Calculated properties

At the PET-MAD-S 1.6 (machine-learned potential) level, Ti substituting for Sc (site 3 of 4) in Sc4GaAl2N7 (Cm) (1 in 12) shows a substitutional energy of 0.26 eV. According to optB88-vdW, Mo replacing Hf (MoHf) (site 1 of 3) in Hf5C4N (#12) (1 in 15) (remark: doubtful: it includes the strain energy of another functional's geometry) has a substitutional energy of 2.85 eV.